GaAs, oxygen–sulfur defect pair (O_{As}–S_{As}), charge +1, spin 1/2, about Cs symmetry, nucleus: As with 4 Ga at 2.45 to 2.47 Å, 10.12 Å from the atom with the most spin by r2SCAN on HSE06 geometries (remark: this charge is never the stable one; the isotropic part lacks core polarization; in a test radical the isotropic part was over 25% off the all-electron value) -> isotropic part of the ⁷⁵As hyperfine interaction 7.32 MHz, axial component T of the As-75 hyperfine tensor (A∥ = a_iso + 2T) 1.73 MHz